Within rev-vdW-DF2, the band of the O-H stretch of OH bonded to Hf (the higher in wavenumber of 2 such; one mode per cell) at the reacting site after the step Hf-O-H* + SiH(NMe2)3 → Hf-O-SiH(NMe2)2* + HNMe2 (earlier: HfCl4 binds at O-H and loses Cl as HCl, then H2O replaces the grafted group's Cl with OH, releasing HCl (three times)) on α-cristobalite SiO₂(101) with a single-silanol density of 4.9 nm⁻² (1.6 nm² cell) (remark: the product may have lower forms) is found to have a bond length averaged over the stretching bonds of 0.967 angstrom.